{"formula": "dissociation of adsorbed SiH2OC(CH3)(CHC(CH3)(O)) into acac* and SiH2* on Mo(110)", "case": "acac: acetylacetonate", "xc": "r²SCAN+rVV10//rev-vdW-DF2", "remark": "not checked against measurements", "ΔrE for separately adsorbed species [eV]": -0.68}
{"formula": "surface reaction CH3NHCH2_ads → CH3NHCH_ads + H_ads on single-crystal Ru(0001)", "xc": "r²SCAN+rVV10//rev-vdW-DF2", "remark": "not checked against measurements", "ΔrE for separately adsorbed species [eV]": -0.25}